First-principles data

Ba6Ni3Sc2IrO18 in P3m1, no. 156 | r²SCAN+U | energy lowering from the most stable collinear to a spiral spin structure: 2.4 meV per magnetic atom | real-space periodicity of the spiral magnetic order: 9 angstrom | angle away from parallel or antiparallel alignment for the spiral's nearest rotating spins: 60 ° | spin rotation per unit length along the spiral propagation direction: 420 ° per nm
calcium magnesium manganese nitride CaMgMnN2 in P3m1, no. 156 | DFT (r2SCAN) | energy lowering from the most stable collinear to a spiral spin structure: 20.2 meV per magnetic atom | spin rotation per unit length along the spiral propagation direction: 747 ° per nm | real-space periodicity of the spiral magnetic order: 5 angstrom | angle away from parallel or antiparallel alignment for the spiral's nearest rotating spins: 60 °
manganese cobalt germanide Mn2CoGe2 in Pnma, no. 62 | DFT (r2SCAN) | energy lowering from the most stable collinear to a spiral spin structure: 0.0 meV per magnetic atom | spin rotation per unit length along the spiral propagation direction: 0 ° per nm | angle away from parallel or antiparallel alignment for the spiral's nearest rotating spins: 0.00 °
cobalt manganese oxide Co2MnO3 in Imm2, no. 44 | r²SCAN+U | energy lowering from the most stable collinear to a spiral spin structure: 0.9 meV per magnetic atom | spin rotation per unit length along the spiral propagation direction: 211 ° per nm | real-space periodicity of the spiral magnetic order: 17 angstrom | angle away from parallel or antiparallel alignment for the spiral's nearest rotating spins: 69 °
yttrium rhodium oxide Y6RhO12 in R-3, no. 148 | DFT (r2SCAN) | energy lowering from the most stable collinear to a spiral spin structure: 0.0 meV per magnetic atom | spin rotation per unit length along the spiral propagation direction: 0 ° per nm | angle away from parallel or antiparallel alignment for the spiral's nearest rotating spins: 0.00 ° | share of the cost of twisting the spins removed by exchange frustration: 30 %
cobalt aluminum boride Co3Al2B2 in Cmmm, no. 65 | DFT (r2SCAN) | energy lowering from the most stable collinear to a spiral spin structure: 0.0 meV per magnetic atom | angle away from parallel or antiparallel alignment for the spiral's nearest rotating spins: 0.00 ° | spin rotation per unit length along the spiral propagation direction: 0 ° per nm
Cu3PdO4 in Fmmm | r²SCAN+U | energy lowering from the most stable collinear to a spiral spin structure: 0.0 meV per magnetic atom | spin rotation per unit length along the spiral propagation direction: 0 ° per nm | angle away from parallel or antiparallel alignment for the spiral's nearest rotating spins: 0.00 ° | share of the cost of twisting the spins removed by exchange frustration: 150 %
YCo2GaO5 in P63/mmc | DFT (r2SCAN) | energy lowering from the most stable collinear to a spiral spin structure: 1.5 meV per magnetic atom | spin rotation per unit length along the spiral propagation direction: 702 ° per nm | real-space periodicity of the spiral magnetic order: 5 angstrom | angle away from parallel or antiparallel alignment for the spiral's nearest rotating spins: 60 °
manganese ruthenium iridium silicide Mn3RuIr2Si3 in Amm2, no. 38 | DFT (r2SCAN) | energy lowering from the most stable collinear to a spiral spin structure: 0.0 meV per magnetic atom | spin rotation per unit length along the spiral propagation direction: 0 ° per nm | angle away from parallel or antiparallel alignment for the spiral's nearest rotating spins: 0.00 ° | share of the cost of twisting the spins removed by exchange frustration: 15 %
potassium molybdenum oxide KMo3O8 in C2/c, no. 15 | r²SCAN+U | energy lowering from the most stable collinear to a spiral spin structure: 0.4 meV per magnetic atom
KFe(HAsO4)(H2AsO4)2·H2O in Pc, no. 7 | r²SCAN+U+rVV10 | energy lowering from the most stable collinear to a spiral spin structure: 0.0 meV per magnetic atom | share of the cost of twisting the spins removed by exchange frustration: 0.00 % | angle away from parallel or antiparallel alignment for the spiral's nearest rotating spins: 0.00 ° | spin rotation per unit length along the spiral propagation direction: 0 ° per nm
copper titanium oxide Cu3TiO4 in C2/m, no. 12 | r²SCAN+U | energy lowering from the most stable collinear to a spiral spin structure: 0.0 meV per magnetic atom | spin rotation per unit length along the spiral propagation direction: 0 ° per nm | angle away from parallel or antiparallel alignment for the spiral's nearest rotating spins: 0.00 °
magnesium vanadium oxide MgVO2 in R-3m, no. 166 | r²SCAN+U | energy lowering from the most stable collinear to a spiral spin structure: 8.9 meV per magnetic atom | spin rotation per unit length along the spiral propagation direction: 401 ° per nm | real-space periodicity of the spiral magnetic order: 9 angstrom | angle away from parallel or antiparallel alignment for the spiral's nearest rotating spins: 60 °
potassium sodium chromium hydride K2NaCr3H12 in C2/c, no. 15 | DFT (r2SCAN) | energy lowering from the most stable collinear to a spiral spin structure: 6.0 meV per magnetic atom
iron chromium vanadium oxide FeCrV2O8 in P1, no. 1 | r²SCAN+U | energy lowering from the most stable collinear to a spiral spin structure: 1.4 meV per magnetic atom | spin rotation per unit length along the spiral propagation direction: 254 ° per nm | real-space periodicity of the spiral magnetic order: 14 angstrom | angle away from parallel or antiparallel alignment for the spiral's nearest rotating spins: 72 °
Cs2Fe2VO5(PO4) in C2/m, no. 12 | r²SCAN+U | energy lowering from the most stable collinear to a spiral spin structure: 0.8 meV per magnetic atom | spin rotation per unit length along the spiral propagation direction: 311 ° per nm | real-space periodicity of the spiral magnetic order: 12 angstrom | angle away from parallel or antiparallel alignment for the spiral's nearest rotating spins: 90 °
gadolinium scandium oxide Gd3Sc5O12 in Ia-3d, no. 230 | DFT (r2SCAN) | energy lowering from the most stable collinear to a spiral spin structure: 0.0 meV per magnetic atom | angle away from parallel or antiparallel alignment for the spiral's nearest rotating spins: 0.00 ° | spin rotation per unit length along the spiral propagation direction: 0 ° per nm
Ba6Hf3TaMoTcO18 in Pm | DFT (r2SCAN) | energy lowering from the most stable collinear to a spiral spin structure: 4.0 meV per magnetic atom | spin rotation per unit length along the spiral propagation direction: 171 ° per nm | real-space periodicity of the spiral magnetic order: 21 angstrom | angle away from parallel or antiparallel alignment for the spiral's nearest rotating spins: 80 °
Lu4Cu4Mn3FeSc4O20 in Cm | r²SCAN+U | energy lowering from the most stable collinear to a spiral spin structure: 7.7 meV per magnetic atom | real-space periodicity of the spiral magnetic order: 11 angstrom | angle away from parallel or antiparallel alignment for the spiral's nearest rotating spins: 59 ° | spin rotation per unit length along the spiral propagation direction: 327 ° per nm
ferric titanate in C2/m, no. 12 | r²SCAN+U | energy lowering from the most stable collinear to a spiral spin structure: 8.7 meV per magnetic atom | spin rotation per unit length along the spiral propagation direction: 426 ° per nm | real-space periodicity of the spiral magnetic order: 8 angstrom
iron gallium oxide Fe3Ga5O12 in P-6m2, no. 187 | DFT (r2SCAN) | energy lowering from the most stable collinear to a spiral spin structure: 4.8 meV per magnetic atom | spin rotation per unit length along the spiral propagation direction: 764 ° per nm | real-space periodicity of the spiral magnetic order: 5 angstrom | angle away from parallel or antiparallel alignment for the spiral's nearest rotating spins: 60 °
Ba8Y4CuW3O24 in I4/mmm, no. 139 | r²SCAN+U | energy lowering from the most stable collinear to a spiral spin structure: 0.0 meV per magnetic atom | share of the cost of twisting the spins removed by exchange frustration: 100 % | angle away from parallel or antiparallel alignment for the spiral's nearest rotating spins: 0.00 ° | spin rotation per unit length along the spiral propagation direction: 0 ° per nm
lithium manganese aluminum oxide Li3MnAl3O7 in Cm, no. 8 | r²SCAN+U | energy lowering from the most stable collinear to a spiral spin structure: 0.0 meV per magnetic atom | angle away from parallel or antiparallel alignment for the spiral's nearest rotating spins: 0.00 ° | spin rotation per unit length along the spiral propagation direction: 0 ° per nm
strontium nickel nitride SrNiN in Pnma, no. 62 | DFT (r2SCAN) | energy lowering from the most stable collinear to a spiral spin structure: 0.0 meV per magnetic atom | share of the cost of twisting the spins removed by exchange frustration: 100 % | angle away from parallel or antiparallel alignment for the spiral's nearest rotating spins: 0.00 ° | spin rotation per unit length along the spiral propagation direction: 0 ° per nm